{"compound": "ErTa", "space_group": "P-6m2", "method": "DFT-PBEsol", "formation energy from the elements [eV per atom]": 0.42}
{"compound": "Sc₂InAl₃N₆", "space_group": "Cm", "system": "biaxially strained by -3% in the (001) plane", "method": "PET-OMat-S (machine-learned potential)", "E_strain [meV/atom]": 23.05, "average in-plane stress (tensile positive) [GPa]": -10.68}
{"compound": "SnGe3Se4", "space_group": "Pm", "system": "-0.75% uniaxial strain along [010]", "method": "DFT (LDA)", "cell volume per atom [Å³/atom]": 22.3}
{"compound": "HgS", "space_group": "P6₃mc", "experiment": "HgS (hexagonal, P3121): band gap = 2.0 eV (300 K)", "method": "LAK", "calculated band-gap energy [eV]": 0.00}
{"compound": "ordered Zn₀.₅Hg₀.₅S₀.₅Se₀.₅", "space_group": "R3m", "method": "MACE-MPA-0 (machine-learned potential)", "cell volume per atom [Å³/atom]": 25.3}
{"compound": "YbC₆", "space_group": "P6₃/mmc", "system": "biaxially strained by -1.5% in the (0001) plane", "method": "DFT-PBEsol", "lowest zone-center optical phonon frequency (negative if imaginary) [cm-1]": 57.95}
{"compound": "CuPt-ordered GaP₀.₅As₀.₅", "system": "uniaxial strain ε = +1.6% along [0001]", "method": "DFT-PBE", "remark": "without LO-TO splitting", "highest phonon wavenumber at q = 0 (without LO–TO splitting) [cm-1]": 327}
{"compound": "NiCu2", "space_group": "Fm-3m", "method": "LAK", "remark": "doubtful: differences from other cells or methods may come from unequal k-meshes, smearings or other settings; without LO-TO splitting", "highest phonon wavenumber at q = 0 (without LO–TO splitting) [cm-1]": 270}
{"compound": "Ru3Co2Ni", "space_group": "P-3m1", "system": "on the lattice of Fe3Co2Ni", "method": "PW91", "calculated band-gap energy [eV]": 0.00}
{"compound": "LiNbO₃", "space_group": "P4mm", "experiment": "LiNbO3 (R3c): shear modulus = 68 GPa, Young's modulus = 170 GPa", "method": "DFT-PBEsol", "polycrystalline shear modulus in the Voigt-Reuss-Hill approximation [GPa]": 62.24, "isotropic Young's modulus in the Voigt–Reuss–Hill (VRH) scheme [GPa]": 159.4, "elastic stiffness coefficient c11 [GPa]": 291.1, "elastic stiffness coefficient c12 [GPa]": 46.12, "elastic stiffness coefficient c13 [GPa]": 74.88}
{"compound": "Mg2AsCl", "space_group": "R3m", "system": "+1.5% uniaxial strain along [0001]", "method": "TASK", "calculated band-gap energy [eV]": 1.97}
{"compound": "LiAlNb₂O₆", "space_group": "Pmm2", "system": "at 4 gigapascals", "method": "DFT-r2SCAN", "density of electronic states g(E) within roughly 0.2 eV on either side of the Fermi level [states/eV per atom]": 0.323}